Simulation summary

## SbNbO4 (#65)
GW (G0W0@LDA) results
calculated energy gap: 0.9 eV
experiment: SbNbO4 (Pna21): band gap = 3.1 eV (powder)

## K3InF6 (#225)
DFT-LDA results
hole effective mass (harmonic mean over directions): 2.040 m₀

## SnSe2O6 (#205), +0.75% axial strain in the [001] direction
r2SCAN meta-GGA results
crystal density: 4.429 g/cc
nearest-neighbor distance averaged over all atoms: 1.750 Å
shortest O–X distance (X in the first shell): 1.712 Å
longest O–X distance (X = first-shell neighbor): 1.713 Å
average transverse strain: -0.266 %
experiment: unstrained SnSe2O6 (α, cubic, Pa-3): density = 4.534 g/cm³ (single crystal, calculated from X-ray cell)

## CdCl2-type nickel(II) iodide
DFT-LDA results
remark: not the ground state
magnetic moment per atom: 0.6 μB/atom

## PbAs2S4 (#62)
r2SCAN meta-GGA results
hole effective mass (harmonic mean over directions): 0.867 m₀

## ordered SnS1.5Se0.5 (#10)
PBE+D3(BJ) results
E_f: -0.5 eV atom⁻¹

## FeCoPtNi (#47)
PET-OMat-S (machine-learned potential) results
E_f: -0.2 eV atom⁻¹

## InGa2BN4 (P3m1), at 8 GPa
r2SCAN meta-GGA results
effective mass of electrons: 0.22 m₀